Simulation summary

With r²SCAN molecular dynamics, we obtain for one impact of a neutral 25 eV Xe atom on W(110) without adsorbates (at normal incidence, lateral offsets 0.87 Å from W at the top and 0.84 Å from W 2.1 Å down from the top, surface at 0 K) (remark: one trajectory, not a mean) a final kinetic energy of the scattered Xe atom of 5.15 eV, an energy ratio E_1/E_0 of the scattered Xe projectile of 20.6 %, a Xe reflection angle (from the surface normal) of 26 degrees and a change in flight direction of the Xe projectile on reflection of 154 degrees.
Calculations on one impact of a neutral 25 eV Xe atom on clean Si(100) surface with the p(2×2) buckled-dimer reconstruction (incidence: normal, aim offset: 0.1 Å from the highest Si, impact parameters: 0.10 Å (Si, top) and 1.82 Å (Si, 1.4 Å below top), slab: 0 K) with RPBE molecular dynamics (remark: not checked against measurements; one trajectory, not a mean) yield a final kinetic energy of the scattered Xe atom of 4.39 eV and an energy ratio E_1/E_0 of the scattered Xe projectile of 17.6 %.